DFT results

## Cs2 Ni1 O6 Te1 (P-3m1, trigonal), at a pressure of 4 GPa
SCAN results
calculated Eg (direct): 2.067 eV